Calculated properties

vitreous AlN, reaction Al-N + NH3 → Al-NH2 + H-N of one molecule with one Al-N bond, at one 2.06 Å bond picked for a low transition state, with the attacked Al bonded to 5 N, and the leaving N to 4 Al at angles of 99°, 116° and 137° to the bond, with the molecule beside it, before it reacts / r²SCAN+rVV10 (remark: a learned potential made the glass; other bonds change too) / Al–N distance (attacked atom to leaving atom) 2.15 angstrom / distance between the attacked Al and the N of the molecule 2.70 angstrom / interatomic distance between the reacting molecule's N and the migrating H 1.07 angstrom / distance between the leaving N and the transferred H 1.60 angstrom